ZnBeSi2P4 (space group I-4), conduction electrons by HSE06 + spin-orbit coupling → Seebeck coefficient at 900 K (doping 1e+18 per cm³) -648 μV/K, Seebeck coefficient at 900 K (doping 1e+19 per cm³) -450 μV/K, Seebeck coefficient at 900 K (doping 1e+20 per cm³) -257 μV/K, Seebeck coefficient at 900 K (doping 1e+21 per cm³) -100 μV/K
monoclinic MnLi2O3, at T = 300 K by r²SCAN+U → lattice thermal conductivity (a) 12 W/(m K), lattice thermal conductivity (b) 11 W/(m K), lattice thermal conductivity (c) 7.5 W/(m K)
SbAs2P (space group Pm) by r²SCAN+rVV10 → mean phonon frequency 165 cm-1, Debye temperature of the mean phonon frequency 317 K, widest phonon gap 43 cm-1, zero point energy 30.7 meV/atom, isochoric specific heat at 298 K 0.308 J/(g K)
delafossite CuTaN2 (space group R-3m) by DFT-r2SCAN (remark: has imaginary modes) → most imaginary phonon frequency -77 cm-1, highest phonon frequency 802 cm-1
TaCu3Se3S (space group R3m), positive charge carriers (holes) by r²SCAN + spin-orbit coupling → Seebeck coefficient at 900 K (doping 1e+18 per cm³) 742 μV/K, Seebeck coefficient at 900 K (doping 1e+19 per cm³) 544 μV/K, Seebeck coefficient at 900 K (doping 1e+20 per cm³) 349 μV/K, Seebeck coefficient at 900 K (doping 1e+21 per cm³) 171 μV/K
CuAu-ordered GaAs0.5P0.5 by DFT-r2SCAN → rms displacement along one axis (P, 0 K) 4.7 pm, rms displacement along one axis (P, 300 K) 8.0 pm, rms displacement along one axis (Ga, 0 K) 4.2 pm, rms displacement along one axis (Ga, 300 K) 8.6 pm, rms displacement along one axis (As, 0 K) 3.9 pm, rms displacement along one axis (As, 300 K) 8.0 pm
IrSr2 (space group Fm-3m) by DFT-r2SCAN → root mean square Fermi speed 0.37 ×10⁶ m/s, coupling weighted logarithmic mean phonon energy 7.7 meV, coupling weighted root mean square phonon energy 9.6 meV, lambda times mean square phonon energy 41 meV², phonon energy below which half of lambda lies 7.6 meV, highest phonon energy 20 meV
Ru2CaAs2 (space group I4/mmm) by DFT-r2SCAN → plasma energy (a) 3.4 eV, plasma energy (c) 4.5 eV